Calculated properties

r2SCAN meta-GGA predicts that interstitial H near the Al₂O₃/GaN(0001) interface (2.0 Å into the amorphous Al2O3 from interface 2, the N face, (000-1), of GaN against Al2O3, bonded to 1 O at charge +1, bonded to 2 Al at charge -1, Fermi level at the VBM of GaN, against H2 molecules) (remark: one site in one model; not checked against measurements) has a formation energy (q = +1) of -0.94 eV and a formation energy (q = 0) of 2.41 eV.
r²SCAN-D4//ωB97X-D3(BJ) predicts that the gas-phase dissociation RuO(OH)2 → RuO(OH) + OH (remark: not checked against measurements; a ground state's spin is unsure) has a BDE(0 K) of 3.80 eV.
r2SCAN meta-GGA gives SrNi12B6 in R-3m an a_hex of 9.516 Å and a c_hex of 7.367 Å.
r2SCAN meta-GGA gives an O atom (bonded to 2 In and 1 Ga; 3.90 Å from the defect) at interstitial H (charge -1; as a hydroxyl; nearest metals Zn at 2.2 Å, Zn at 2.3 Å, In at 2.5 Å, In at 2.6 Å and In at 2.7 Å) in a-InGaZnO₄ model prepared by cooling at 270 K/ps (remark: such values missed their lab check; a learned potential made the glass; metals trap two of the electrons, and in HSE06 such forms are almost never as stable as charge +1; includes a lasting rearrangement of the glass) a ¹⁷O C_Q of 5.26 MHz and an asymmetry parameter η of the electric field gradient tensor of 0.75.